cubic niobium antimonide NbSb in P213, #198 by DFT (r2SCAN) -> Poisson's ratio (Voigt–Reuss–Hill average) 0.275, longitudinal sound velocity vl (polycrystalline) 5.242 km s⁻¹, transverse sound velocity vt of the polycrystalline aggregate 2.920 km s⁻¹, θD from elastic constants 356.2 K
RbKZnS in F-43m by DFT (PBEsol) (remark: doubtful) -> Poisson's ratio (Voigt–Reuss–Hill average) 0.286, transverse sound velocity vt of the polycrystalline aggregate 1.756 km s⁻¹, θD from elastic constants 189.2 K